We ran LDA on the (11-20) surface of PbSi5 (P3m1) (8.0 Å film) and found that its electron affinity (EA) is 4.83 eV.

We ran HSE06 on α-cristobalite silicon dioxide(001) (#92) (5.3 Å thick film) and found that its electron affinity (EA) is 4.17 eV. In experiments on SiO2 (phase not stated), the electron affinity is 0.9 eV.

When a 2D sheet of ordered W0.5Mo0.5Te2 (#51) (thickness 1 layer) is calculated with LDA, the electron affinity (EA) is 3.90 eV.

When O3-type sodium thiochromite(11-20) (5.3 Å thick film) is calculated with r2SCAN+rVV10, the electron affinity (EA) is 3.96 eV.

When a 2D sheet of BiSb3Te6 (#6) (2-layer slab) is calculated with PBE+D3(BJ), the electron affinity (EA) is 4.32 eV.

When a 2D sheet of BiSb5Se3Te6 (#8) (thickness 1 layer) is calculated with PBEsol+D3, the electron affinity (EA) is 4.28 eV.

We ran HSE06@PBE on a 2D sheet of W2MoS3Se3 (#8) (2-layer slab) (remark: doubtful) and found that its electron affinity (EA) is 3.28 eV.

We ran LDA on α-potassium tetrahydroborate(110) (#216) (7.1 Å thick film) and found that its electron affinity (EA) is 1.11 eV.

We ran HSE03 on a 2D sheet of GaS (gallium monosulfide) and found that its electron affinity (EA) is 3.62 eV.

When RbPb2AsBr2(11-20) (#187) (8.6 Å thick film) is calculated with LDA, the electron affinity (EA) is 3.63 eV.

When the (001) surface of MgO (magnesia) (#225) (8.5 Å thick film) is calculated with HSE06, the electron affinity (EA) is 1.47 eV. Experiment gives MgO (Fm-3m) an electron affinity of 1 eV.

We ran r2SCAN on RbYS2(11-20) (#166) (4.1 Å thick film) and found that its electron affinity (EA) is 1.93 eV.

We ran HSE06 on the (110) surface of CuInTe2 (copper indium ditelluride) (#122) (8.7 Å thick film) and found that its electron affinity (EA) is 3.71 eV.

We ran LDA on zinc-blende indium(III) nitride(110) (7.1 Å thick film) and found that its electron affinity (EA) is 5.05 eV. Experiment gives InN (P63mc) an electron affinity of 5.8 eV.

We ran PBEsol on a sheet of In5GaSe6 (remark: doubtful) and found that its electron affinity (EA) is 4.28 eV.

When a 2D sheet of ordered SnS0.5Se1.5 (#11) (thickness 1 layer) is calculated with PBE+D3(BJ), the electron affinity (EA) is 5.21 eV.

When a 2D sheet of H2NiO2 (#164) (2-layer slab) is calculated with LDA, the electron affinity (EA) is 1.30 eV.

When the (010) surface of ZrGeO4 (Cmmm) (10.1 Å film) is calculated with HSE06@PBE, the electron affinity (EA) is 5.77 eV.

When the (001) surface of theta-Al2O3 (C2/m) (22.0 Å film) is calculated with HSE06@PBE, the electron affinity (EA) is 3.33 eV. Experiment gives Al2O3 (phase not stated) an electron affinity of 1.35 eV.

When In2GaAs2Sb(010) (#44) (19.3 Å thick film) is calculated with r2SCAN+D3(BJ), the electron affinity (EA) is 4.10 eV.

When the (0001) surface of beta-Si3N4 (P63/m) (7.3 Å film) is calculated with PBEsol, the electron affinity (EA) is 3.95 eV. Experimentally, Si3N4 (amorphous) has an electron affinity of 2.1 eV.

We ran PBEsol on the (100) surface of ZrO2 (Pca21) (5.3 Å film) and found that its electron affinity (EA) is 3.63 eV. Measurements on ZrO2 (phase not stated) find an electron affinity of 2.5 eV.

We ran HSE06@PBE on ordered Sn0.25Si0.25Ge0.5(110) (#122) (6.3 Å film with H-terminated surfaces) and found that its electron affinity (EA) is 3.22 eV.

When ordered Mg0.25Zn0.75S0.5Se0.5(11-20) (#156) (5.9 Å thick film) is calculated with PBEsol, the electron affinity (EA) is 3.46 eV.